Calculated properties

Crystal & Space group & Case & Functional & Remark & Result \\
\hline
CsGaS2-mC16 & - & neutral point defect V_{S}, 32-atom cell & DFT-HSE06 & - & calculated width of the largest electronic gap close to EF 3.260 eV; calculated gap between the highest occupied and lowest unoccupied levels 3.260 eV \\
MgPb3O4 & P4mm & neutral point defect V_{Pb} (site 1 of 3), 32-atom cell & DFT-PBE & - & calculated width of the largest electronic gap close to EF 1.773 eV; calculated gap between the highest occupied and lowest unoccupied levels 0.000 eV \\
TiMoP2 (010) & Imm2 & 8.2 Å film & DFT-PBEsol & - & vacuum work function 4.63 eV \\
ZrTa7C8 & P2/m & N substituting for C (site 1 of 4), 6.25% N & DFT-r2SCAN & - & a 5.507 Å; length of lattice vector b 3.172 Å; c-axis length 10.53 Å; mean distance between the dopant and its 6 nearest neighbours 2.292 Å; relative change in volume per atom -0.253 % \\
HfSiC2 (11-20) & R3m & 11.5 Å film & HSE06@PBE & - & calculated direct band gap 1.418 eV \\
TiSiO4 (001) & P2/c & 6.7 Å film & SevenNet-0+D3(BJ) (machine-learned potential) & - & surface energy 1.44 J/m² \\
MgHg2S2Se (11-20) & P3m1 & 4.2 Å film & DFT-PBEsol & - & electron affinity 3.69 eV \\
HfZrTiS6 & R3 & 2D slab, 2 layers & PBE+D3(BJ) & - & ionization potential 6.16 eV \\
In4AlGaP3As3 & Cm & - & DFT-r2SCAN & - & calculated band gap 0.77 eV \\
Li8CeO6 & R-3 & neutral Li vacancy (3-fold site), 30-atom cell, from the pure elements & DFT-PBEsol & - & E_form 3.97 eV \\
LiSbSe2 (010) & Cm & 5.6 Å film & HSE06@PBE & - & calculated band gap 0.54 eV \\
Sn4S5Se2Te & Cm & neutral point defect V_{S} (site 3 of 4), 24-atom cell, from the pure elements & PBE+D3(BJ) & doubtful: it includes the strain energy of another functional's geometry & E_form 1.41 eV \\
MgF2 & P3_121 & point defect O_{F}, 5.56% O & DFT-r2SCAN & - & total spin moment per cell 1 μB; largest local magnetic moment (spin contribution) 0.748 μB \\
PbSiGe2 & R3m & - & MACE-MPA-0 (machine-learned potential) & - & enthalpy of formation 0.21 eV atom⁻¹ \\
AuCuIn4 & I422 & (100) surface, 10.2 Å film & DFT-PBEsol & - & average nearest-neighbour interatomic distance 2.728 Å; height difference between the highest and lowest nuclei in the film 8.792 Å; minimum nearest-neighbour distance 2.654 Å \\
β-Ge3N4 (0001) & P6_3/m & 6.2 Å film & DFT-PBE & - & ionization potential 6.15 eV \\